[HSE06] Na2Ni(NH3)2(NH2)4 (I4/m, no. 87): calculated minimum direct energy gap = 3.60 eV, calculated SOC-corrected band gap = 3.56 eV